Within GGA-PBE, LiPrPtSn (F-43m) (remark: 4f levels left out) is found to have a calculated smallest direct band-gap energy Eg,dir of 1.28 eV.
La2CdBi4 (P-4m2) (no spin) was studied in r²SCAN, where its volume equals 32.8 Å^3/atom.
Within r²SCAN+U, orthorhombic Cr2O3F (Amm2) is found to have a site magnetic moment (max.) of 2.19 Bohr magnetons, a spontaneous magnetization of 0.97 T, a magnitude of the spin polarisation P at the Fermi energy of 100 % and a lowest energy among non-FM spin configurations, referenced to FM of 9.6 meV per magnetic atom.
Within r²SCAN+rVV10, trigonal MgNbS2Cl (P3m1) is found to have a volume of 18.7 Å^3/atom.
Within r²SCAN, rhombohedral rubidium cyanate (R3m) is found to have a high-frequency dielectric constant ε∞ (r2SCAN) of 1.99.
KMnVO4 (I212121) was studied in a learned potential, harmonic, on a structure that the potential relaxed and DFT didn't, where its lowest Γ-point optical phonon frequency from a machine-learned potential (negative if imaginary) equals 73 1/cm, its MLIP highest zone-center phonon frequency without the non-analytical correction equals 831 1/cm, its lowest cell-doubling zone-boundary phonon frequency (MLIP, imaginary modes shown as negative) equals 25 1/cm, its frequency of the most unstable phonon mode with a machine-learned interatomic potential (negative, or 0 if all modes are stable) equals 0 1/cm, its highest phonon frequency from a machine-learned interatomic potential equals 898 1/cm and its average vibrational frequency calculated with a machine-learned force field equals 346 1/cm.
orthorhombic ZrCrGe (Pnma) was studied in GGA-PBE, where its volume equals 16.7 Å^3/atom.
Within r²SCAN+rVV10, rhombohedral CdPO3F (R-3) is found to have a volume of 13.4 Å^3/atom.